DFT results

compound  case  theory  transition-state entropy at 298 K and 1 bar (relative to the separated reactants, quartet path, step 2 of 2) [J/(mol K)]  zero-point contribution to the transition-state enthalpy (relative to the separated reactants, quartet path, step 2 of 2) [kJ/mol]
gas-phase ligand exchange Co(acac)2 + AlH(CH3)2 → CoH(acac) + Al(acac)(CH3)2  acac: acetylacetonate  ωB97X-D3(BJ)  -184.5  8.4